the reaction Ru(EtCp)(dmpd)* → Ru(dmpd)* + (EtCp)* on Ru(10-15) (dmpd: 2,4-dimethylpentadienyl) was studied in rev-vdW-DF2 (remark: DFT didn't follow the whole path; an earlier saddle may be higher), where its transition-state Ru–C bond length for the bond being broken equals 2.51 angstrom, its magnitude of the imaginary frequency at the transition state in the rigid-slab approximation equals 95 1/cm, its total net Bader charge of the adsorbed species in the TS geometry equals -0.67 e and its ΔZPE‡ (forward) equals -0.10 eV.